RPBE ΔSCF on r2SCAN+rVV10 geometries gives an S atom (in C4H9S; bonded to C, and to 3 Mo of the surface) of reacted BuSH (split into C4H9S (on Mo) and H (on Mo)) on adsorbate-free Mo (110) facet (coverage 0.89 per nm²) (remark: its lab check passed, but had no case like this; other products may be lower) a S 2p3/2 core-electron binding energy (CEBE) from EF on a scale anchored to one measured line of 162.75 eV. r2SCAN with semicore states predicts that an O atom (bonded to 1 In and 1 Ga at 1.80 to 2.00 Å) in InGaZnO4 in a low-density amorphous state at 5.53 g/cm³ (defect-free, quenched sample 6) (remark: such values missed their lab check; a learned potential made the glass) has a C_Q (e²qQ/h) of ¹⁷O of 4.86 MHz.